Within HSE, Sc2Se3 (space group Pnma) is found to have a computed band gap of 0.97 eV. Experimentally, Sc2Se3 (Fddd) has a band gap of 2.13 eV.